DFT results

Crystal  Symmetry  Theory  Remark  Result
HfGa2  I41/amd, #141  HSE06 + SOC  -  thermopower of the undoped material at room temperature assuming DOS-proportional scattering 1 μV K⁻¹
Na5NpO6  C2/m, #12  r2SCAN + SOC  The undoped crystal's own electrons and holes change the coefficient by 10 μV/K or more up to 10¹⁹ per cm³ at 600 K and up to 10²⁰ at 900 K, and the second set's often at heavier doping and lower temperature too. Those values, of which some even have their sign reversed, hang on the gap, and on giving electrons and holes the same relaxation time. r2SCAN usually makes a gap too narrow. HSE06 gives these bands a gap of 2.94 eV; The electrons are so heavy that they may hop rather than move in bands, which the calculation assumes  thermopower of the undoped material at 600 K assuming DOS-proportional scattering 1110 μV K⁻¹; thermopower of the undoped material at 900 K assuming DOS-proportional scattering 773 μV K⁻¹
Ti2CS  P63/mmc, #194  r2SCAN + SOC  The undoped crystal's own electrons and holes change the coefficient by 10 μV/K or more up to 10²¹ per cm³ at 300 K, up to 10²¹ at 600 K and up to 10²¹ at 900 K, and the second set's often at heavier doping and lower temperature too. Those values hang on the overlap, and on giving electrons and holes the same relaxation time. r2SCAN can close a real gap  thermopower of the undoped material at room temperature assuming DOS-proportional scattering -2 μV K⁻¹; thermopower of the undoped material at 600 K assuming DOS-proportional scattering -2 μV K⁻¹; thermopower of the undoped material at 900 K assuming DOS-proportional scattering 0 μV K⁻¹
SnSb2Te4  R-3m, #166  r2SCAN + SOC  The undoped crystal's own electrons and holes change the coefficient by 10 μV/K or more up to 10¹⁸ per cm³ at 300 K, up to 10¹⁹ at 600 K and up to 10²⁰ at 900 K, and the second set's often at heavier doping and lower temperature too. Those values hang on the gap, and on giving electrons and holes the same relaxation time. r2SCAN usually makes a gap too narrow. HSE06 gives these bands a gap of 0.12 eV  thermopower of the undoped material at room temperature assuming DOS-proportional scattering 15 μV K⁻¹; thermopower of the undoped material at 600 K assuming DOS-proportional scattering 10 μV K⁻¹; thermopower of the undoped material at 900 K assuming DOS-proportional scattering 10 μV K⁻¹
ordered In1.5Al0.5F3  Fmmm, #69  r2SCAN + SOC  The undoped crystal's own electrons and holes change the coefficient by 10 μV/K or more up to 10¹⁸ per cm³ at 900 K, and the second set's often at heavier doping and lower temperature too. Those values hang on the gap, and on giving electrons and holes the same relaxation time. r2SCAN usually makes a gap too narrow. HSE06 gives these bands a gap of 1.75 eV  thermopower of the undoped material at 600 K assuming DOS-proportional scattering -146 μV K⁻¹
Ag3AsO4  C2/c, #15  HSE06 + SOC  -  thermopower of the undoped material at 600 K assuming DOS-proportional scattering -1088 μV K⁻¹
ZrCuSiAs  P4/nmm  r2SCAN + SOC  The undoped crystal's own electrons and holes change the coefficient by 10 μV/K or more up to 10²¹ per cm³ at 300 K, up to 10²¹ at 600 K and up to 10²¹ at 900 K, and the second set's often at heavier doping and lower temperature too. Those values, of which some even have their sign reversed, hang on the overlap, and on giving electrons and holes the same relaxation time. r2SCAN can close a real gap. HSE06 gives these bands no gap  thermopower of the undoped material at room temperature assuming DOS-proportional scattering 1 μV K⁻¹; thermopower of the undoped material at 600 K assuming DOS-proportional scattering 1 μV K⁻¹; thermopower of the undoped material at 900 K assuming DOS-proportional scattering 0 μV K⁻¹
Ag4Bi2O5  Pnna, #52  r2SCAN + SOC  -  thermopower of the undoped material at 900 K assuming DOS-proportional scattering -952 μV K⁻¹